First-principles data

r²SCAN on r²SCAN+rVV10 geometries predicts that a C atom (bonded to 2 H, N and C; C-N 1.48 Å, C-C 1.52 Å; one of 3 alike) of intact adsorbed Hf(NEtMe)4 on pristine TiN (100) facet (coverage 0.56 per nm²) (remark: the hole is probably overscreened in this small cell) has a Bader charge on C in the core-hole state, including the charge of the hole of -0.77 e and an increase in the adsorbate's Bader electron population with the core hole (an overestimate of the charge transfer) of 0.53.

r²SCAN on r²SCAN+rVV10 geometries predicts that a C atom (bonded to 3 H and C; one of 2 alike) of intact adsorbed Hf(MeCp)2Me(OMe) on amorphous SiO2 with 4.1 F per nm² (coverage 0.69 per nm²) (remark: one small patch, and a learned potential made the glass; the surface is metastable, as it has a lower form; partly dissociated, with a bond stretched by over 18%) has a Bader effective charge of carbon in the ground state of 0.04 e, a Bader charge on C in the core-hole state, including the charge of the hole of -1.11 e, an increase in the adsorbate's Bader electron population with the core hole (an overestimate of the charge transfer) of 0.05 and a range (max − min) of C 1s shifts over like atoms in the initial-state approximation of 0.20 eV.

r²SCAN on r²SCAN+rVV10 geometries gives a C atom (in C16H41HfN4; bonded to 2 H, N and C; one of 8 alike) of reacted Hf(NEt2)4 (turned into C16H41HfN4 (with H from the slab, on O)) on Si(100)-(2×1):H,OH with one of each on every dimer and all OH along the same edge of the row (coverage 0.42 per nm²) (remark: the surface is metastable, as it has a lower form; other products may be lower) a Bader effective charge of carbon in the ground state of 0.40 e, a Bader charge on C in the core-hole state, including the charge of the hole of -0.73 e, an increase in the adsorbate's Bader electron population with the core hole (an overestimate of the charge transfer) of 0.11 and a range (max − min) of C 1s shifts over like atoms in the initial-state approximation of 0.46 eV.

r²SCAN on r²SCAN+rVV10 geometries gives a C atom (bonded to 3 H, and to Si of the surface) of intact adsorbed GaMe3 on pristine (10-10) facet of β-phase Si<sub>3</sub>N<sub>4</sub> (coverage 0.76 per nm²) (remark: partly dissociated, with a bond stretched by over 18%; at best metastable, as a reacted form is lower) a Bader effective charge of carbon in the ground state of -0.69 e.

r²SCAN on r²SCAN+rVV10 geometries predicts that a C atom (in a molecule with no bond to the surface; bonded to O and 2 C; one of 2 alike) of intact adsorbed 2,2,6,6-tetramethyl-3,5-heptanedione (enol) on hydroxyl-covered (0001) face of alpha-Al<sub>2</sub>O<sub>3</sub> bearing 15.3 bridged OH groups per square nanometre (coverage 0.73 per nm²) (remark: less sure, as electrons probably drifted into a level that the hole pulls down) has a Bader charge on C in the core-hole state, including the charge of the hole of -0.26 e and an increase in the adsorbate's Bader electron population with the core hole (an overestimate of the charge transfer) of 0.09.

r²SCAN on r²SCAN+rVV10 geometries predicts that a C atom (bonded to 2 H, C and Zn) of intact adsorbed ZnEt2 on clean (-111) face of ZrO<sub>2</sub> in the monoclinic phase (coverage 0.75 per nm²) has a Bader effective charge of carbon in the ground state of -0.33 e, a Bader charge on C in the core-hole state, including the charge of the hole of -1.14 e and an increase in the adsorbate's Bader electron population with the core hole (an overestimate of the charge transfer) of 0.18.

r²SCAN on r²SCAN+rVV10 geometries gives a C atom (bonded to 3 C) of intact adsorbed Pt(MeCp)Me3 on a-InGaZnO<sub>4</sub> functionalized with OH at 6.9 groups/nm² (coverage 0.86 per nm²) (remark: one small patch, and a learned potential made the glass; the surface is metastable, as it has a lower form; partly dissociated, with a bond stretched by over 18%; a bond of the surface opens) a Bader effective charge of carbon in the ground state of -0.04 e, a Bader charge on C in the core-hole state, including the charge of the hole of -1.22 e and an increase in the adsorbate's Bader electron population with the core hole (an overestimate of the charge transfer) of 0.18.

r²SCAN on r²SCAN+rVV10 geometries predicts that a C atom (in C11H19O2Ti; bonded to 3 H and O) of the adsorbed product of the step O-Ti(C5Me5)(OMe)2* + H2O → O-Ti(C5Me5)(OH)(OMe)* + MeOH (earlier: Ti(C5Me5)(OMe)3 binds at O-H and loses OMe as MeOH) on hydroxylated anatase TiO2(001), with 4.7 terminal OH per nm² (coverage 0.78 per nm²) (remark: the real surface's full reconstruction is left out; the product may have lower forms) has a Bader effective charge of carbon in the ground state of 0.50 e, a Bader charge on C in the core-hole state, including the charge of the hole of -0.55 e and an increase in the adsorbate's Bader electron population with the core hole (an overestimate of the charge transfer) of 0.14.